MGGAC gives the (100) surface of orthorhombic Ga₃NAsSb (Imm2) (11.2 Å film) an average DOS within approximately ±0.2 eV of the Fermi level of 0.075 states/eV per atom. HSE06 hybrid DFT gives the (110) surface of tetragonal Mn₂FeAl₃ (P4/mmm) (6.0 Å film) an average DOS within approximately ±0.2 eV of the Fermi level of 0.275 states/eV per atom, a spin polarisation of the electronic states near the Fermi level of -11.08 % and a largest atomic spin magnetic moment of 3.844 Bohr magnetons. PBEsol+SOC gives a thin (110)-oriented layer of iron monosilicide (about 14 Å thick) an average DOS within approximately ±0.2 eV of the Fermi level of 0.398 states/eV per atom. mBEEF gives tetragonal SrPdAl₃ (I4mm) an average DOS within approximately ±0.2 eV of the Fermi level of 0.412 states/eV per atom.